MACE-MPA-0 (machine-learned potential) gives Pd5Ni7 in C2/m a G_VRH of 64.72 GPa, an E_VRH of 173.2 GPa, a Poisson's ratio (Voigt–Reuss–Hill average) of 0.338, a polycrystalline longitudinal sound velocity of 5.123 km s⁻¹, a vt (polycrystal) of 2.535 km s⁻¹ and a Debye temperature ΘD from the average sound velocity of 360.7 K.